Computed values

| Formula | Case | Theory | Remark | E(+5/+3) − E_v, orthorhombic Hf0.5Zr0.5O2 [eV] |
|---|---|---|---|---|
| an O vacancy with added N near the interface of orthorhombic Hf0.5Zr0.5O2(100) on amorphous SiO2 | 0.3 Å into the orthorhombic Hf0.5Zr0.5O2 from interface 1 | HISS | one site in one model; the passivant doesn't stay bonded at the defect; includes a wider rearrangement of the stack; its depth differs with its charge; the same calculation in HSE06 missed its lab check | 2.30 |